Calculated properties

low-density amorphous InGaZnO4 (5.24 g/cm³), O atom (bonded to 2 Ga and 2 Zn; 3.57 Å from the defect) at interstitial H (charge +1; as a hydroxyl; nearest metals Zn at 2.4 Å, Zn at 2.5 Å, In at 2.7 Å, Ga at 3.5 Å and In at 3.6 Å) by LAK on r²SCAN geometries (remark: such values missed their lab check; a learned potential made the glass) => nuclear quadrupole coupling constant C_Q of ¹⁷O 1.93 MHz